Computed values

ScMg₂CSb (space group #123); r2SCAN; absorption cross section per unit volume of a small sphere in water from 400 to 700 nm: 11 μm²/μm³; absorption cross section per unit volume of a small sphere in water from 700 to 1350 nm: 3.3 μm²/μm³
Rb₃Ce₂USe₆ (space group #12); r²SCAN+rVV10; ⟨q_Bader⟩(Rb): 0.79 e; ⟨q_Bader⟩(Ce): 1.81 e; ⟨q_Bader⟩(U): 1.86 e; ⟨q_Bader⟩(Se): -1.31 e
Ce(AsO4)F (space group Pnma); r2SCAN; B/G: 2.46; longitudinal sound velocity: 5.62 km/s; transverse sound velocity: 2.88 km/s; Debye sound velocity v_D: 3.23 km/s; characteristic Debye temperature Θ: 392 K; κ_L,min: 1.1 W/(m K)
PdGa₂ (space group #64); r2SCAN; ε_1 at 633 nm: -11; dielectric loss factor ε″ at 633 nm wavelength: 13
B₂CS (space group #122); r²SCAN shifted to the HSE06 gap; RI (long-wavelength limit): 2.66; ion-clamped dielectric constant: 7.08; optical constant n at 589 nm: 2.74; long-wavelength Δn: 0.116; 589 nm birefringence: 0.132; direct absorption onset at α = 1 μm⁻¹: 4.42 eV
Sr₄Zr₄O₁₁ (space group #6); r2SCAN; total magnetic moment per atom: 0.00 μB per atom
Y₂Al₂Sn (space group #127); r2SCAN; ε″ (interband, 0.5 eV): 52; ε″ (interband, 0.75 eV): 47; ε″ (interband, 1 eV): 52; ε″ (interband, 1.25 eV): 41; ε″ (interband, 1.5 eV): 25; ε″ (interband, 2 eV): 23
TcBr₃ (technetium tribromide) (space group #59); r²SCAN+rVV10; hole effective mass along the c axis: 16 mₑ; m_h* along b: 26 mₑ; hole eff. mass (a direction): 28 mₑ
WPd₆Pt (space group #38); r2SCAN; average volume of tungsten atoms by Bader partitioning: 14.0 Å3; average volume of palladium atoms by Bader partitioning: 14.7 Å3; average volume of platinum atoms by Bader partitioning: 17.1 Å3
Zr₃AgO (space group #63); r2SCAN; ε″ (interband, 0.5 eV): 46; ε″ (interband, 0.75 eV): 26; ε″ (interband, 1 eV): 25; ε″ (interband, 1.25 eV): 29; ε″ (interband, 1.5 eV): 30; ε″ (interband, 2 eV): 26
CdMn(CO₃)₂ (space group #148); r²SCAN+U; electron effective mass m*: 0.80 mₑ
Ag₃FeF₈ (space group #1); r²SCAN+U; hydrostatic pressure coefficient of the energy gap: -92.9 meV/GPa; calculated dE_g/d ln V: 2.63 eV; calculated logarithmic volume derivative of the minimum direct bandgap: 1.99 eV; slope of ln(magnetic moment) vs. ln(volume): 0.14; bulk modulus −V(∂P/∂V): 28.3 GPa